Simulation summary

Calculations on Si-terminated NiSi2(111) with B at the transition state for inward diffusion (between the most stable adsorbed and absorbed (≤ 2.58 Å deep) states of B, at 2.0 atoms/nm²) with rev-vdW-DF2 (remark: the saddle leads to a state with a displaced host atom) yield a height h of B above the top atoms of the bare surface of -0.93 Å, a minimum B–Ni interatomic distance of 1.96 Å, a minimum B–Si interatomic distance of 2.03 Å and a Bader charge on B of -1.29 e.